Calculated properties

When cubic CoGa(110) grown on M'-type GdTaO4(001), lattice match 3 is calculated with r²SCAN+rVV10 (remark: this method failed a lab check: work of separation), the interface separation energy is 0.573 J m⁻². When Cd1 O4 Sc2 (space group Pnma) is calculated with r2SCAN, the average volume per atom is 12.7 Å3/atom. We ran r²SCAN+rVV10 on I41/amd Sn(100) on Fd-3m C(111) and found that its shortest interfacial contact distance is 2.32 Å. When rhombohedral TiNb3O6(10-11) deposited on cubic LaAlO3(110) is calculated with r²SCAN+rVV10 with HSE06 band edges, the VBO (TiNb3O6 − LaAlO3) is 2.65 eV and the CBO (TiNb3O6 − LaAlO3) is -0.873 eV.